r2SCAN ΔSCF on r2SCAN+rVV10 geometries gives a surface Si atom (bonded to 3 O, and to O of the adsorbate; 1.5 Å below the adsorbate-free surface's top heavy atom) beside reacted BuPO3H2 (split into C4H10O3P (on Si) and H (on O)) on dehydrated amorphous SiO₂ with strained, exposed Si sites and 1.4 free OH/nm² (θ = 0.69 nm⁻²) (remark: its lab check passed, but had no case like this; one small patch, and a learned potential made the glass; the surface is metastable, as it has a lower form; other products may be lower) a binding energy Eb of the silicon 2p3/2 level with respect to the vacuum level of the surface without adsorbates (calibrated to one measured line) of 109.16 eV, a silicon 2p3/2 core-electron binding energy shift (ΔCEBE) from the same level in the substrate of 0.35 eV, an initial-state part of BE(Si 2p3/2) − BE(substrate Si 2p3/2) of 0.33 eV and a ΔBE_final(Si 2p3/2) vs. substrate peak of 0.02 eV.
HSE06 ΔSCF on r2SCAN+rVV10 geometries predicts that a surface Si atom (bonded to 3 Si, and to Cl of the adsorbate; 0.3 Å below the adsorbate-free surface's top heavy atom) beside reacted SiH2Cl2 (split into ClH2Si (on Si) and Cl (on Si)) on Si(100)-p(2×2) (clean, buckled dimers) (θ = 0.85 nm⁻²) (remark: its lab check passed, but had no case like this; other products may be lower) has a binding energy Eb of the silicon 2p3/2 level with respect to the vacuum level of the surface without adsorbates (calibrated to one measured line) of 105.17 eV and a silicon 2p3/2 core-electron binding energy shift (ΔCEBE) from the same level in the substrate of 0.87 eV.
RPBE ΔSCF on r2SCAN+rVV10 geometries gives a surface Si atom (bonded to 4 Ni and Si, and to F of the adsorbate; 0.1 Å above the adsorbate-free surface's top heavy atom) beside adsorbed atomic F on clean NiSi(010) (Pnma setting, b the shortest axis) (θ = 0.89 nm⁻²) (remark: its lab check passed, but had no case like this; the thin slab distorts; the surface is metastable, as it has a lower form) a Si 2p3/2 core-electron binding energy (CEBE) from EF on a scale anchored to one measured line of 100.11 eV and a silicon 2p3/2 core-electron binding energy shift (ΔCEBE) from the same level in the substrate of 0.43 eV.
r2SCAN ΔSCF on r2SCAN+rVV10 geometries predicts that a surface Si atom (bonded to 3 Co and 2 Si, and to C of the adsorbate; level with the adsorbate-free surface's top heavy atom) beside intact adsorbed W(CO)6 on bare CoSi2(111), ending in a Si-Co-Si trilayer (coverage 0.91 per nm²) (remark: its lab check passed, but had no case like this; partly dissociated, with a bond stretched by over 18%; at best metastable, as a reacted form is lower) has a Si 2p3/2 core-electron binding energy (CEBE) from EF on a scale anchored to one measured line of 99.08 eV, a silicon 2p3/2 core-electron binding energy shift (ΔCEBE) from the same level in the substrate of -0.31 eV, an initial-state part of BE(Si 2p3/2) − BE(substrate Si 2p3/2) of -0.23 eV and a ΔBE_final(Si 2p3/2) vs. substrate peak of -0.08 eV.
PBEsol ΔSCF on r2SCAN+rVV10 geometries predicts that a Si atom (in C6H18N3Si; bonded to 3 N, and to O of the surface) of reacted SiH(NMe2)3 (split into C6H18N3Si (on O) and H (on Ru)) on Ru(0001), with a quarter layer of O in hcp hollows (2×2) (coverage 0.99 per nm²) (remark: its lab check passed, but had no case like this; other products may be lower) has a Si 2p3/2 core-electron binding energy (CEBE) from EF on a scale anchored to one measured line of 101.59 eV.
HSE06 ΔSCF on r2SCAN+rVV10 geometries predicts that a Si atom (in Cl4HOSi2; bonded to 3 Cl and Si) of the adsorbed product of the step O-Si(SiCl3)Cl2* + H2O → O-Si(SiCl3)Cl(OH)* + HCl (earlier: Si2Cl6 binds at O-H and loses Cl as HCl; SiCl3 = trichlorosilyl) on amorphous InGaZnO₄ surface with OH at an areal density of 6.9 nm⁻² (θ = 0.86 nm⁻²) (remark: its lab check passed, but had no case like this; one small patch, and a learned potential made the glass; the surface is metastable, as it has a lower form; the product may have lower forms) has a binding energy Eb of the silicon 2p3/2 level with respect to the vacuum level of the surface without adsorbates (calibrated to one measured line) of 107.94 eV.
RPBE ΔSCF on r2SCAN+rVV10 geometries gives a Si atom (in SiH; bonded to H, and to 3 Ir of the surface; one of 2 alike) of reacted Si2H6 (split into H2Si2 (on Ir) and 4 × H (on Ir)) on clean Ir(111) surface (θ = 0.98 nm⁻²) (remark: its lab check passed, but had no case like this; other products may be lower) a Si 2p3/2 core-electron binding energy (CEBE) from EF on a scale anchored to one measured line of 99.84 eV.
PBEsol ΔSCF on r2SCAN+rVV10 geometries predicts that a surface Si atom (bonded to 4 N; 0.6 Å below the surface's top heavy atom; one of 3 alike) of bare (101̄0) face of beta-Si₃N₄ (remark: its lab check passed, but had no case like this) has a Si 2p3/2 XPS binding energy on the vacuum scale with single-line experimental calibration of 108.23 eV and a silicon 2p3/2 core-electron binding energy shift (ΔCEBE) from the same level in the substrate of 0.96 eV.
PBEsol ΔSCF on r2SCAN+rVV10 geometries predicts that a surface Si atom (bonded to Si and 4 Ti, and to Al of the adsorbate; 0.2 Å below the adsorbate-free surface's top heavy atom) beside reacted AlCl3 (inserted into a surface bond) on pristine (001) facet of C54-type TiSi₂ (θ = 0.64 nm⁻²) (remark: its lab check passed, but had no case like this; the thin slab distorts; the surface is metastable, as it has a lower form; other products may be lower) has a Si 2p3/2 core-electron binding energy (CEBE) from EF on a scale anchored to one measured line of 99.18 eV and a silicon 2p3/2 core-electron binding energy shift (ΔCEBE) from the same level in the substrate of 0.02 eV.
PBEsol ΔSCF on r2SCAN+rVV10 geometries predicts that a Si atom (in H3NSi3; bonded to H and N, and to 3 Rh of the surface; one of 3 alike) of reacted trisilylamine (split into H3NSi3 (on Rh) and 6 × H (on Rh)) on clean Rh(111) surface (θ = 1.01 nm⁻²) (remark: its lab check passed, but had no case like this; other products may be lower) has a Si 2p3/2 core-electron binding energy (CEBE) from EF on a scale anchored to one measured line of 99.74 eV.